Computed values

According to PBE, Sc2YAlSi4O14 [C2] (remark: doubtful: the cell and its end members may not have kept one structure) has an energy of mixing from ScYSi2O7 and ScAlSi2O7 in the C2 structure of 24.11 meV/atom.